First-principles data

## short-circuited CoAl/PbZr0.5Ti0.5O3/CoAl (001) heterostructure with Co-terminated CoAl and with PbZr0.5Ti0.5O3 in the tetragonal P4mm phase, 17 cation planes thick, ending in (Zr,Ti)O2, ordered alloy, CsCl-type CoAl strained to fit the film, abrupt single-domain model, planes counted from the interface that the polarization points away from
r2SCAN+rVV10 results
remark: not checked against measurements
electronic density of states D(EF) in cation layer 13: 6.6e-05 per eV per cation
electronic density of states D(EF) in cation layer 14: 0.00029 per eV per cation
electronic density of states D(EF) in cation layer 15: 0.0033 per eV per cation
electronic density of states D(EF) in cation layer 16: 0.0076 per eV per cation
electronic density of states D(EF) in cation layer 17: 0.12 per eV per cation

## short-circuited IrAl/PbZr0.5Ti0.5O3/IrAl (001) heterostructure with Ir-terminated IrAl and with PbZr0.5Ti0.5O3 in the tetragonal P4mm phase, 16 cation planes thick, ending in (Zr,Ti)O2 below and PbO above, ordered alloy, CsCl-type IrAl strained to fit the film, abrupt single-domain model, polarized toward the top interface, planes counted from the interface that the polarization points away from
r2SCAN+rVV10 results
remark: not checked against measurements; the electrode is strained by up to 5.7%
electronic density of states D(EF) in cation layer 13: 0.00040 per eV per cation
electronic density of states D(EF) in cation layer 14: 0.0027 per eV per cation
electronic density of states D(EF) in cation layer 15: 0.010 per eV per cation
electronic density of states D(EF) in cation layer 16: 0.18 per eV per cation